First-principles data

At the DFT (r2SCAN) level, interstitial F (Fᵢ) diffusion in titanium diboride (P6/mmm) (remark: not checked against measurements) shows a diffusion barrier in the (001) plane without zero-point correction of 1.21 eV and an Em in the (001) plane (incl. ZPE) of 1.17 eV. According to RPBE on rescaled r2SCAN geometries, interstitial H (Hᵢ) diffusion in TiTaN₂ (I4₁/amd) (remark: not checked against measurements; the real crystal is probably full of vacancies, unlike this ideal one; by separate channels that join only at a higher energy) has a diffusion barrier in the (001) plane without zero-point correction of 0.71 eV and a migration energy Em within the (001) plane including r2SCAN ZPE of 0.59 eV. According to RPBE on rescaled r2SCAN geometries, interstitial P (Pᵢ) diffusion in tantalum(III) nitride (P6̄m2) (host N pushed off its site and replaced by P in the relaxed initial state) (remark: not checked against measurements; the small cell strains the interstitial, raising its energy; the small cell strains the saddle, raising its energy; a lower path may have been missed) has a diffusion barrier in the (001) plane without zero-point correction of 3.63 eV and a migration energy Em within the (001) plane including r2SCAN ZPE of 3.60 eV.